{"formula": "Bi3S4", "sg": "R-3m", "case": "P substituting for S (3-fold site), 1 in 16", "xc": "rVV10", "energy of substitution [eV]": 0.65}